DFT-r2SCAN gives Ba3RhAs3 (space group C2/m) a density of 5.59 g/cm³, an energy above competing phases of 38 meV/atom, a cohesive energy of 4.05 eV/atom and a states at Fermi level of 0.35 per eV per atom.

r2SCAN+rVV10 predicts that Sb3Te5 (space group C2/m) has a density of 6.36 g/cm³, an energy above competing phases of 2 meV/atom and a states at Fermi level of 0.01 per eV per atom.

DFT-r2SCAN predicts that Cu3AlO6 (space group Pmmn) has a density of 5.36 g/cm³, an energy above competing phases of 63 meV/atom, a cohesive energy of 4.47 eV/atom and a states at Fermi level of 0.17 per eV per atom.

DFT-r2SCAN gives PtBe (space group P213) a density of 14.34 g/cm³, a cohesive energy of 5.39 eV/atom and a states at Fermi level of 0.281 per eV per atom.

r2SCAN+rVV10 predicts that zirconyl nitrate (ZrO(NO3)2) (space group R-3) has a density of 2.72 g/cm³, an energy above competing phases of 56 meV/atom and a cohesive energy of 4.81 eV/atom.

r2SCAN+rVV10 predicts that PdTe4 (space group C2/c) has a density of 6.71 g/cm³, an energy above competing phases of 163 meV/atom, a cohesive energy of 2.94 eV/atom and a states at Fermi level of 0.58 per eV per atom.

DFT-r2SCAN gives Gd2MoO5 (space group P2/m) a density of 7.44 g/cm³, an energy above competing phases of 26 meV/atom and a cohesive energy of 6.65 eV/atom.

r2SCAN+rVV10 gives NiSnSb2S6 (space group P21/c) a density of 4.69 g/cm³, an energy above competing phases of 25 meV/atom and a cohesive energy of 3.64 eV/atom.